Simulation summary

C on N's site next to Hf on Al's site in wurtzite AlN in P63mc (charge +1, spin 1/2, about C3v symmetry, nucleus: Al with 4 N at 1.88 to 1.95 Å, 7.05 Å from the atom with the most spin) was studied in DD-PBE0 on HSE06 geometries, where its ²⁷Al CQ equals 5.11 MHz and its atomic spin population (Voronoi partitioning) equals 0.001 electrons.